First-principles data

Si (space group Fd-3m), interstitial Zr at the Frank partial of vacancy type, Burgers vector 1/3⟨111⟩, line along ⟨110⟩, fault plane (111), core structure: 5/7 ring, with every atom fourfold, one defect per 15.4 Å of line
functional: HSE06 on r²SCAN geometries
remark: the same calculation in r2SCAN missed its lab check
binding energy to the dislocation (positive if they attract, Fermi level at mid-gap, charge 0 at the core and +1 in the bulk): 1.78 eV
binding energy to the dislocation (positive if they attract, charge +1): 1.55 eV
binding energy to the dislocation (positive if they attract, charge 0): 2.15 eV

SiC (space group P63mc), Si on C's site at the Si core of the Frank partial of vacancy type, 4H polytype, Burgers vector 1/4[0001], line along ⟨11-20⟩, fault plane (0001), lowest core structure found, one defect per 12.3 Å of line
functional: HSE06 on r²SCAN geometries
remark: the same calculation in r2SCAN missed its lab check in Si; the clean core has a lower form, which was corrected for; the core shifts or is rebuilt, so it depends on the defects' spacing
binding energy to the dislocation (positive if they attract, charge 0): 4.08 eV